DFT results

We ran PET-OMat-S (machine-learned potential) on the neutral Se vacancy (site 1 of 3) in MnAg<sub>2</sub>SbSe<sub>4</sub> [Pmn2<sub>1</sub>, #31] (supercell size: 32 atoms, reference: pure elements) and found that its defect formation energy is 0.65 eV.
We ran HSE on a neutral Zn vacancy (next to 5 Ag, 2 La and 5 Zn) in LaAg5Zn7 [C2] (26-atom cell, from the pure elements) (remark: doubtful: it includes the strain energy of another functional's geometry) and found that its defect formation energy is 0.60 eV.
We ran GGA-PBEsol on the neutral Zr vacancy (site 2 of 3) in Nb<sub>2</sub>Zr<sub>3</sub>CN<sub>4</sub> [Cm, #8] (supercell size: 30 atoms, reference: pure elements) and found that its defect formation energy is 2.98 eV.
When a neutral In self-interstitial in In<sub>7</sub>Ir<sub>3</sub> [Im-3m, #229] (40-atom simulation cell, Ir-rich chemical potentials) is calculated with OFR2 (remark: doubtful: it includes the strain energy of another functional's geometry), the defect formation energy is 1.86 eV.
We ran GGA-PBEsol on a neutral Cr antisite on the Mg site in Mn<sub>3</sub>CrMg<sub>2</sub>S<sub>8</sub> [R-3m, #166] (supercell size: 28 atoms, reference: pure elements) and found that its defect formation energy is 1.66 eV.
When a neutral Se vacancy (site 1 of 3) in Ga2Se3 [C2/m] (30-atom cell, Ga-rich) is calculated with MACE-MPA-0+D3(BJ) (machine-learned potential), the defect formation energy is 1.52 eV.
When the neutral H vacancy (site 2 of 3) in CsB<sub>3</sub>H<sub>8</sub> [Cmcm, #63] (supercell size: 72 atoms, reference: pure elements) is calculated with r2SCAN+rVV10 (remark: doubtful: it includes the strain energy of another functional's geometry), the defect formation energy is 1.32 eV.
When the neutral Zr vacancy in RuZrP [P31m, #157] (supercell size: 27 atoms, reference: pure elements) is calculated with MACE-MPA-0 (machine-learned potential), the defect formation energy is 3.01 eV.
We ran SevenNet-l3i5 (machine-learned potential) on a neutral interstitial O atom in TaHf<sub>3</sub>Se<sub>8</sub> [P-3m1, #164] (supercell size: 36 atoms, reference: pure elements) (remark: doubtful: it includes the strain energy of another functional's geometry) and found that its defect formation energy is -1.94 eV.
We ran GGA-PBEsol on a neutral interstitial Ag atom in 4H-SiC (supercell size: 72 atoms, reference: pure elements) and found that its defect formation energy is 10.06 eV.
When a neutral interstitial H atom in CuPtW [P4/nmm, #129] (supercell size: 54 atoms, reference: pure elements) is calculated with PET-MAD-S 1.6 (machine-learned potential), the defect formation energy is 0.48 eV.
We ran HSE on the neutral Ti vacancy in TiCa<sub>2</sub>O<sub>4</sub> [Fddd, #70] (supercell size: 28 atoms, reference: pure elements) (remark: doubtful: the run may have ended in a false, metastable or unconverged electronic or spin state) and found that its defect formation energy is 16.47 eV.